First-principles data

crystal  case  theory  remark  result
H-terminated Si(110) (one H per surface Si atom)  etch step (*Si)(*SiH)2Si(OH) + H2O(g) + H2O(g) → (*Si)(*SiH)Si(OH)2 + *SiH2 + H2O(g) (H2O breaking the Si-Si chain bond, with a second H2O as the proton's relay), periodic slab with a lateral area of 1.25 nm²  r²SCAN+rVV10  this method missed its lab check on barriers; a lower path may exist  reaction barrier measured from the adsorbed initial state 2.31 eV; barrier height relative to the separated reactants 1.44 eV; reverse barrier from the adsorbed products 1.56 eV
methyl-functionalized amorphous SiO2 (model of SiOCH) with 2.8 Si-CH3/nm² and 1.4 OH/nm²  reaction C5H9O2* + H2 → tBuCOOH + H* at a full inhibitor layer of pivalic acid (bound by tBuCOOH + OH* → C5H9O2* + H2O; 0.7 per nm²), lateral cell area: 1.45 nm²  r²SCAN+rVV10  this method missed its lab check on layers' densities and losses; one patch of a glass that a learned potential made; the slab may have a lower form  energy barrier with respect to the adsorbed state 1.74 eV; TS energy relative to separated reactants 1.66 eV; ΔEr for forming the adsorbed products from the non-interacting reactants 0.82 eV; reaction energy from the separated reactants to the separated products 1.22 eV; desorption energy of the gaseous by-product 0.40 eV